Simulation summary

amorphous SiO<sub>2</sub> with 4.1 OH per 100 Å² of surface, reaction [C6H5O3P]H* + HfCl4 → [C6H5O3P]HfCl3* + HCl at a full inhibitor layer of phenylphosphonic acid (bound by PhPO3H2 + OH* → PC6H6O3* + H2O; 3.4 per nm²), less one molecule per cell,, at a gas pressure of 10 Pa, in a 1.45 nm² simulation cell by transition-state theory on HSE06-D3(BJ)//r2SCAN+rVV10 (remark: not checked against measurements; from a constrained structure, not a true saddle; one patch of a glass that a learned potential made; the constraint may raise the top; the products lie above the transition state; the slab has a lower form; with estimated vibrations) → E<sub>a</sub>(from adsorbed state, 250 °C) in the Arrhenius rate law 0.46 eV, log10(k/s⁻¹) from the adsorbed state at 250 °C 8.7, log10 of the fraction of impinging molecules that react at 250 °C 0.0
wurtzite CoO(0001) with 5.7 bridging OH per nm² (a model of cobalt's native oxide), reaction O-H* + HfCl4 → O-HfCl3* + HCl at a full inhibitor layer of butylphosphonic acid (bound by BuPO3H2 → PC4H10O3* + H*; 2.8 per nm²), 1.40 nm² cell by r2SCAN+rVV10 (remark: an unconfirmed saddle; other bonds change too) → Bader charge on the reacting O atom in the transition state -1.28 e, Bader charge on the reacting H atom in the transition state 0.61 e, Bader charge on the reacting Hf atom in the transition state 2.62 e, Bader charge on the reacting Cl atom in the transition state -0.72 e
bare Cu(111), reaction RuO4 → RuO3* + O* at a full inhibitor layer of octylphosphonic acid (bound by OctPO3H2 → PC8H18O3* + ½ H2; 5.4 per nm²), 1.48 nm² cell, gas at 10 Pa by transition-state theory on r2SCAN+rVV10 (remark: not checked against measurements; a higher saddle may lie on the way; the inhibitors move aside, over an unknown barrier; the product can fall back, so it assumes a further step that takes 1 s; with estimated vibrations) → base-10 logarithm of the per-site net rate in s⁻¹ at 150 °C, assuming no competing reactions -10.9, base-10 logarithm of the per-site net rate in s⁻¹ at 250 °C, assuming no competing reactions -11.2, base-10 logarithm of the per-site net rate in s⁻¹ at 350 °C, assuming no competing reactions -11.3
hydroxylated hexagonal La2O3(0001), with 10.0 OH per nm², reaction [C6H6N]* + HfCl4 → Cl* + [C6H6N]HfCl3 at a full inhibitor layer of aniline (bound by aniline + OH* → C6H6N* + H2O; 3.3 per nm²), 1.20 nm² cell, gas at 10 Pa by transition-state theory on HSE06-D3(BJ)//r2SCAN+rVV10 (remark: not checked against measurements; from a constrained structure, not a true saddle; in the adsorbed product the ligand only bridges to the surface; other bonds change too; the constraint may raise the top; the products lie above the transition state; the slab has a lower form; the surface has many forms, and lower ones may exist; with estimated vibrations) → log10 of the rate constant of the reverse reaction in s⁻¹ at 250 °C 4.4
clean Ru(10-10) surface, MoCl5 adsorbed, supercell area of 0.92 nm² by optB88-vdW//r2SCAN+rVV10 (remark: not checked against measurements; its electronic state is in doubt; r2SCAN+rVV10's magnetism here may be an artefact) → molecular adsorption energy (negative if bound) -6.79 eV
clean TiN(100) surface, reaction TiBr4 → TiBr3* + Br* at a full inhibitor layer of butanethiol (bound by BuSH → C4H9S* + ½ H2; 5.6 per nm²), less one molecule per cell,, at a gas pressure of 10 Pa, in a 1.78 nm² simulation cell by transition-state theory on rev-vdW-DF2//r2SCAN+rVV10 (remark: not checked against measurements; an unconfirmed saddle; other bonds change too; the inhibitors move aside, over an unknown barrier; the product can fall back, so it assumes a further step that takes 1 s; the reference layer relaxed to a lower form; with estimated vibrations) → base-10 logarithm of the per-site net rate in s⁻¹ at 250 °C, assuming no competing reactions -11.5, base-10 logarithm of the per-site net rate in s⁻¹ at 400 °C, assuming no competing reactions -11.8, base-10 logarithm of the per-site net rate in s⁻¹ at 550 °C, assuming no competing reactions -12.0
W-terminated WC(0001), bare, reaction [C4H12NSi]* + Hf(NMe2)4 → NMe2* + [C4H12NSi]Hf(NMe2)3* (Hf(NMe2)4 = tetrakis(dimethylamido)hafnium) at a full inhibitor layer of (dimethylamino)trimethylsilane (bound by SiMe3(NMe2) → SiC4H12N* + CH3*; 1.1 per nm²), supercell area of 0.88 nm² by optB88-vdW//r2SCAN+rVV10 (remark: not checked against measurements; from a constrained structure, not a true saddle) → E<sub>TS</sub> − E(separated reactants) 2.43 eV, activation energy from the adsorbed state 3.65 eV
clean W(110) surface, reaction SiH3(NiPr2) → SiH3* + NiPr2* (SiH3(NiPr2) = (diisopropylamino)silane) at a full inhibitor layer of butanethiol (bound by BuSH → C4H9S* + ½ H2; 6.1 per nm²), less one molecule per cell,, supercell area of 1.48 nm² by rev-vdW-DF2//r2SCAN+rVV10 (remark: not checked against measurements; from a constrained structure, not a true saddle; the reference layer relaxed to a lower form) → E<sub>TS</sub> − E(separated reactants) 3.82 eV, activation energy from the adsorbed state 4.29 eV, transition-state energy difference between the inhibited and uninhibited surfaces (inhibited − uninhibited, each at its best site) 6.44 eV
disordered RuO2 layer on Ru(0001), with 3.8 OH per nm² (a model of ruthenium's native oxide), reaction [C2H3O2]* + Ru(EtCp)2 → EtCp* + [C2H3O2]Ru(EtCp) (Ru(EtCp)2 = bis(ethylcyclopentadienyl)ruthenium) at a full inhibitor layer of acetic acid (bound by AcOH + OH* → C2H3O2* + H2O; 3.8 per nm²), 1.57 nm² cell by r2SCAN+rVV10 (remark: not checked against measurements; one patch of a glass that a learned potential made) → E(separated products) − E(separated reactants) 2.67 eV
amorphous HfO<sub>2</sub> with 6.7 OH per 100 Å² of surface, reaction O-H* + Y(MeCp)3 → O-Y(MeCp)2* + MeCpH (Y(MeCp)3 = tris(methylcyclopentadienyl)yttrium) at a full inhibitor layer of butanethiol (bound by BuSH + OH* → C4H9S* + H2O; 3.3 per nm²), less one molecule per cell,, at a gas pressure of 10 Pa, in a 1.19 nm² simulation cell by transition-state theory on HSE06-D3(BJ)//r2SCAN+rVV10 (remark: not checked against measurements; an unconfirmed saddle; one patch of a glass that a learned potential made; the separated products may be too high; with estimated vibrations) → base-10 logarithm of the per-site net rate in s⁻¹ at 150 °C, assuming no competing reactions 2.6, base-10 logarithm of the per-site net rate in s⁻¹ at 250 °C, assuming no competing reactions 2.7, base-10 logarithm of the per-site net rate in s⁻¹ at 350 °C, assuming no competing reactions 1.9
Cu2O(100) with 5.6 bridging OH per nm² (a model of copper's native oxide), carrying the product of O-H* + Mo(NtBu)2(NMe2)2 → O-Mo(NtBu)2(NMe2)* + HNMe2, H2 adsorbed, 1.43 nm² cell by HSE06-D3(BJ)//r2SCAN+rVV10 (remark: not checked against measurements) → molecular adsorption energy (negative if bound) -0.12 eV
amorphous TiO2 with 4.1 OH per nm², carrying the product of O-H* + MoOCl4 → O-MoOCl3* + HCl, reaction MoOCl3* + H2 → MoHOCl2* + HCl, 1.46 nm² cell by ωB97M-V//r2SCAN+rVV10 (remark: not checked against measurements; an unconfirmed saddle; one patch of a glass that a learned potential made) → activation energy from the adsorbed state 0.93 eV, E<sub>TS</sub> − E(separated reactants) 0.86 eV
amorphous Si3N4 with 4.3 NH2 and 4.3 NH per nm², reaction [C9H21NO3Si]H* + Hf(NMe2)4 → [C9H21NO3Si]Hf(NMe2)3* + HNMe2 (Hf(NMe2)4 = tetrakis(dimethylamido)hafnium) at a full inhibitor layer of (3-aminopropyl)triethoxysilane (bound by APTES → SiC9H22NO3* + H*; 1.7 per nm²), less one molecule per cell,, 1.16 nm² cell, gas at 10 Pa by transition-state theory on r2SCAN+rVV10 (remark: not checked against measurements; its edge-sharing tetrahedra may be unusually reactive; one patch of a glass that a learned potential made; the slab has a lower form; with estimated vibrations) → base-10 logarithm of the per-site net rate in s⁻¹ at 150 °C, assuming no competing reactions -14.8, base-10 logarithm of the per-site net rate in s⁻¹ at 250 °C, assuming no competing reactions -13.5, base-10 logarithm of the per-site net rate in s⁻¹ at 350 °C, assuming no competing reactions -12.6
silicon (100)-(2×1) surface in which every dimer carries one NH<sub>2</sub> group and one hydrogen atom (NH<sub>2</sub> always on the same side of the row), reaction N-H* + MoO2Cl2 → N-MoO2Cl* + HCl, at a gas pressure of 10 Pa, in a 1.18 nm² simulation cell by transition-state theory on r2SCAN+rVV10 (remark: not checked against measurements; the adsorbed by-product has given its proton to another atom) → E<sub>a</sub> for desorption of the gaseous product (Arrhenius, 250 °C) 0.77 eV, base-10 logarithm of the Arrhenius A factor for release of the gaseous product from the surface, in s⁻¹, at 250 °C 16.6, decadic logarithm of the rate constant for release of the gaseous product from the surface in s⁻¹ at 250 °C 9.1
clean Mo(110) surface, MoOF4 adsorbed on a full inhibitor layer of acetic acid (bound by AcOH → C2H3O* + O* + ½ H2; 3.9 per nm²), supercell area of 1.54 nm² by rev-vdW-DF2//r2SCAN+rVV10 (remark: not checked against measurements) → molecular adsorption energy (negative if bound) -1.36 eV
native oxide of molybdenum, modeled as amorphous MoO<sub>3</sub> with 4.1 OH per nm², bis(ethylcyclopentadienyl)ruthenium adsorbed on a full inhibitor layer of butylphosphonic acid (bound by BuPO3H2 + OH* → PC4H10O3* + H2O; 3.4 per nm²), at a gas pressure of 10 Pa, in a 1.46 nm² simulation cell by transition-state theory on r2SCAN+rVV10 (remark: not checked against measurements; one patch of a glass that a learned potential made; with estimated vibrations) → log10 of the equilibrium fractional coverage by the intact molecule at 250 °C, ignoring reactions -8.9